Calculated properties

tetragonal RuPt<sub>8</sub> (I4/mmm, tetragonal)
functional: r²SCAN
length of lattice vector a: 8.346 Å
length of lattice vector c: 3.900 Å

tetragonal PtNi<sub>12</sub>Sb<sub>3</sub> (P4/mmm, tetragonal), zinc at the nickel position (site 5 of 5), 4.17% Zn doping
functional: GGA-PBEsol
electronic density of states near the Fermi level (within about 0.4 eV): 1.115 states/eV per atom

monoclinic Ti<sub>3</sub>Rh<sub>2</sub>Pt<sub>2</sub> (C2/m, monoclinic)
functional: SG4
electronic density of states near the Fermi level (within about 0.2 eV): 0.801 states/eV per atom

Ir3Zn7 (C2/m)
functional: r²SCAN+SOC
electronic density of states near the Fermi level (within about 0.2 eV): 0.275 states/eV per atom

Pd2InSb (P-6m2), Sn substituting for In, 1 in 8
functional: HSE06
substitution energy: -0.1 eV

rhombohedral MgY<sub>3</sub>N (10-10) surface (R-3c, rhombohedral), 5.9 Å thick
functional: r²SCAN+D3(BJ)
electronic density of states near the Fermi level (within about 0.2 eV): 0.880 states/eV per atom

triclinic ordered In<sub>0.1</sub>Al<sub>0.9</sub>Sb (P1, triclinic), magnesium at the aluminum position (site 9 of 9), substituted fraction x = 1/18
functional: MACE-MPA-0 (machine-learned potential)
substitution energy: -0.1 eV

trigonal Fe<sub>5</sub>Si (11-20) surface (P-3m1, trigonal), 3.9 Å thick
functional: PBEsol+SOC
magnetic moment per atom: 1.9 Bohr magnetons per atom